Simulation summary

CoH4C6O3 [P-1] | r²SCAN+rVV10 | Co 3d orbital occupancy per atom 7.7 | occupied Co 3d band center relative to the valence band maximum -2.20 eV | H 1s orbital occupancy per atom 0.6 | occupied H 1s band center relative to the valence band maximum -6.02 eV | C 2p orbital occupancy per atom 2.6 | occupied C 2p band center relative to the valence band maximum -5.50 eV